r2SCAN predicts that NaZnAs (P4/nmm) (at T = 300 K) has a phonon frequency at which cumulative κ_lat reaches 50% of the total of 63 1/cm and a phonon frequency at which cumulative κ_lat reaches 90% of the total of 152 1/cm.

r²SCAN+U predicts that CaCoF₆ (R3̄) (at T = 300 K) has a phonon frequency at which cumulative κ_lat reaches 50% of the total of 40 1/cm and a phonon frequency at which cumulative κ_lat reaches 90% of the total of 224 1/cm.

r2SCAN predicts that Zn2SeS (P3m1) (at 300 K) has a phonon frequency at which cumulative κ_lat reaches 50% of the total of 43 1/cm and a phonon frequency at which cumulative κ_lat reaches 90% of the total of 88 1/cm.

r2SCAN predicts that InS (Pnnm) (at T = 300 K) has a phonon frequency at which cumulative κ_lat reaches 50% of the total of 32 1/cm and a phonon frequency at which cumulative κ_lat reaches 90% of the total of 84 1/cm.

r2SCAN predicts that Tb2O(SeO3)2 (P42/ncm) (at 600 K) has a phonon frequency at which cumulative κ_lat reaches 50% of the total of 50 1/cm and a phonon frequency at which cumulative κ_lat reaches 90% of the total of 457 1/cm.

r2SCAN gives PrZr₂F₁₁ (Ibam) (at T = 300 K) a phonon frequency at which cumulative κ_lat reaches 50% of the total of 64 1/cm and a phonon frequency at which cumulative κ_lat reaches 90% of the total of 264 1/cm.

r2SCAN gives Sc₅Ge₄ (Pnma) (at T = 300 K) a phonon frequency at which cumulative κ_lat reaches 50% of the total of 61 1/cm and a phonon frequency at which cumulative κ_lat reaches 90% of the total of 138 1/cm.

r2SCAN gives MnSc₂ZrS₆ (R3) (at T = 600 K) a phonon frequency at which cumulative κ_lat reaches 50% of the total of 51 1/cm and a phonon frequency at which cumulative κ_lat reaches 90% of the total of 144 1/cm.